DFT results

Crystal, Case, Functional, ⟨d(N-Ga)⟩ to the surface before the kick [Å], Bader charge on the kicked N atom before the kick [e], Mean Bader charge ⟨q_Ga⟩ of its bonding partners before the recoil [e]
GaN (0001) bearing three F atoms for each four Ga atoms of the top layer, "recoil ejection of N from the surface, PKA: N with 4 N–Ga bonds to the surface, depth from topmost atom: 2.34 Å, direction: outward normal, cell: 1.05 nm², temperature: 0 K", r2SCAN meta-GGA, 1.97, -1.55, 1.70